Simulation summary

## SiHOH(a) → OH(a) + SiH(a) at the Si-terminated MoSi2(112) surface, tetragonal polymorph
rev-vdW-DF2 results
remark: this method missed its lab check
activation barrier relative to the adsorbed reactant: 0.38 eV